First-principles data

| Formula | Space group | Case | Method | Refractive index at 589 nm, if that lies below the direct gap, on HSE06's bands | Birefringence at 589 nm, if that lies below the direct gap, on HSE06's bands |
|---|---|---|---|---|---|
| B3 Ca5 F1 O9 | Cm | wavelength: 589 | HSE06 with independent particles, at 589 nm | 1.64 | 0.041 |